{"formula": "N2OSr4 (10-2)", "sg": "P2/m, no. 10", "xc": "r2SCAN meta-GGA", "surface energy σ [J/m^2]": 0.49}
{"formula": "Sr4HfIr2TaO12", "sg": "P-1", "case": "(112) surface", "xc": "r2SCAN meta-GGA", "surface energy σ [J/m^2]": 1.53}
{"formula": "ordered Rb3LiCu2Te1.5S1.5 (001)", "sg": "Amm2, no. 38", "xc": "r2SCAN meta-GGA", "surface energy σ [J/m^2]": 0.13}
{"formula": "HO6PTeZn (001)", "sg": "P2_1, no. 4", "xc": "r2SCAN+rVV10", "surface energy σ [J/m^2]": 0.40}
{"formula": "CdAl2SiP4", "sg": "Pmn21", "case": "(120) surface", "xc": "r2SCAN+rVV10", "surface energy σ [J/m^2]": 0.95}
{"formula": "Cs4O4Ti (210)", "sg": "P4_2/nmc, no. 137", "xc": "r2SCAN meta-GGA", "surface energy σ [J/m^2]": 0.20}
{"formula": "BiNiO3 (0001)", "sg": "R3, no. 146", "xc": "r2SCAN+U", "surface energy σ [J/m^2]": 0.63}
{"formula": "Be2InN5Si2 (10-2)", "sg": "C2, no. 5", "xc": "r2SCAN meta-GGA", "surface energy σ [J/m^2]": 2.25}
{"formula": "SeSiTe (11-1)", "sg": "Cc, no. 9", "xc": "r2SCAN+rVV10", "surface energy σ [J/m^2]": 0.56}
{"formula": "Ge3Si5", "sg": "Pmma", "case": "(001) surface", "xc": "r2SCAN+rVV10", "surface energy σ [J/m^2]": 1.28}
{"formula": "GeMoO4 (201)", "sg": "Cmmm, no. 65", "xc": "r2SCAN+U", "surface energy σ [J/m^2]": 1.38}
{"formula": "PbPa2O6", "sg": "Immm", "case": "(010) surface", "xc": "r2SCAN meta-GGA", "surface energy σ [J/m^2]": 0.60}
{"formula": "orthorhombic Pt3Si (031)", "xc": "r2SCAN meta-GGA", "surface energy σ [J/m^2]": 1.63}
{"formula": "Cl4MgNa2 (111)", "sg": "Fd-3m, no. 227", "xc": "r2SCAN+rVV10", "surface energy σ [J/m^2]": 0.45}
{"formula": "Mg2S3Zn (310)", "sg": "Cmc2_1, no. 36", "xc": "r2SCAN meta-GGA", "surface energy σ [J/m^2]": 0.58}
{"formula": "Na2Ba3Ca5B6N12", "sg": "P-1", "case": "(10-1) surface", "xc": "r2SCAN meta-GGA", "surface energy σ [J/m^2]": 0.96}
{"formula": "InMg5O30RhSn11 (010)", "sg": "Cm, no. 8", "xc": "r2SCAN meta-GGA", "surface energy σ [J/m^2]": 1.01}
{"formula": "AlNbPt (010)", "sg": "Cmcm, no. 63", "xc": "r2SCAN meta-GGA", "surface energy σ [J/m^2]": 2.32}
{"formula": "AlGeTi6 (20-21)", "sg": "P-6m2, no. 187", "xc": "r2SCAN meta-GGA", "surface energy σ [J/m^2]": 2.00}
{"formula": "ordered Mg0.75Zn1.25PtO4 (10-1)", "sg": "P2/m, no. 10", "xc": "r2SCAN meta-GGA", "remark": "may be polar", "surface energy σ [J/m^2]": 1.62}
{"formula": "LiNdS2 (0001)", "sg": "R-3m, no. 166", "case": "alternative slab cut", "xc": "r2SCAN+rVV10", "remark": "may be polar", "surface energy σ [J/m^2]": 1.25}
{"formula": "TeZr (105)", "sg": "I4_1md, no. 109", "xc": "r2SCAN+rVV10", "surface energy σ [J/m^2]": 1.35}
{"formula": "half-Heusler RuTeZr (110)", "xc": "r2SCAN meta-GGA", "surface energy σ [J/m^2]": 1.40}
{"formula": "TlLuO2", "sg": "R-3m", "case": "(10-17) surface", "xc": "r2SCAN meta-GGA", "remark": "perhaps lowered by a distortion", "surface energy σ [J/m^2]": 0.41}